r2SCAN+rVV10 run on amorphous phase of Zr₂Al₂O₇, one triplet O2 molecule, most stable site in a single supercell, center 1.73 Å from the nearest unperturbed host atom, shortest guest–host distance d(O–O) = 2.46 Å (remark: not checked against measurements; a learned potential made the glass; bonds of the glass change; the search can miss sites where the gas takes an electron or reacts) finished: E(host + dissolved gas) − E(host) − E(free gas) = 0.58 eV, zero-point correction to the dissolution energy = 0.05 eV
PBEsol on r2SCAN geometries run on RuSi (Pm-3m), V on Ru's site (remark: not checked against measurements; the lone guest isn't fully relaxed) finished: dissolution energy of V with elemental bulk V and Ru as reference states = 0.97 eV